According to optB88-vdW, monoclinic ordered SrGa1.5Al2.5 (P2, no. 3) (uniaxial strain ε = -3.6% along [001]) has a density of states N(E) averaged over approximately E_F ± 0.2 eV of 0.220 states/eV per atom.